Cu4Mn3FeIn8O20 (space group Pmm2) was studied in r2SCAN+U, where its B_0 equals 164 GPa. Within r²SCAN, Mg₃O₂ (space group P3̄m1) is found to have a magnetic moment per atom of 0.00 Bohr magnetons per atom. Within HSE06 with spin-orbit coupling, Ra₂Sb₂Te₃ (space group R3̄m) is found to have a difference between the direct and fundamental band gaps (HSE06+SOC) of 0.00 eV, an E_g(HSE06) − E_g(HSE06+SOC) of -0.53 eV and a band gap calculated using HSE06 without spin–orbit coupling of 0.00 eV. Within r²SCAN, the (001) surface of Rb3Na2SiP3 (space group Cmce) is found to have a surface energy of 0.15 J/m2. Mn₂GeSe₄ (space group Pnma) was studied in r2SCAN+rVV10, where its density equals 5.13 g/cm3 and its energy of cohesion equals 3.77 eV atom⁻¹. Measurements on Mn2GeSe4 (orthorhombic) find a density of 5.062 g/cm³ (X-ray density from lattice parameters). The (100) surface of VSI (space group C2/m) was studied in r2SCAN+rVV10, where its ionization energy equals 5.36 eV. Within r2SCAN+U+rVV10, Bi2NiHfO6 (space group R-3m) is found to have a magnetic moment per atom of 0.00 Bohr magnetons per atom. Within r2SCAN+rVV10, AuRhGe₂S₆ (space group Pc) is found to have a magnetic moment per atom of 0.00 Bohr magnetons per atom. Within r²SCAN, Cr₇N (space group P1̄) is found to have a highest magnetic moment on any atom of 2.74 μB, a spontaneous magnetization of 0.00 T and a Fermi-level spin polarization magnitude of 0.00 %. Within r2SCAN+rVV10, NaCd₂InS₄ (space group R32) is found to have an average volume per atom of 39.6 Å^3/atom. Ba2Mn2P3H (space group Cmcm) was studied in r²SCAN, where its shear modulus equals 31 GPa and its tensile modulus equals 76 GPa. Within r2SCAN+rVV10, TbInSiO₅ (space group C2/c) (remark: 4f moments left out) is found to have a magnetic moment per atom of 0.00 Bohr magnetons per atom.